Calculated properties

[r2SCAN+U] CuSiO3 (copper metasilicate) (C2/c, no. 15): G-modulus = 70 GPa, modulus of elasticity in tension = 185 GPa
[r2SCAN meta-GGA] MoSr2O5 (Pna2_1, no. 33): density ρ = 5.28 g cm⁻³, E_hull (compound itself excluded from the hull) = 7 meV per atom, atomisation energy per atom = 5.76 eV per atom
[HSE06 hybrid DFT] Ba2S2O8 (Pm, no. 6): calculated bandgap energy = 5.11 eV
[r2SCAN meta-GGA] Hf2AlO3 (Cmcm, no. 63): magnetization M = 0.00 μ_B/atom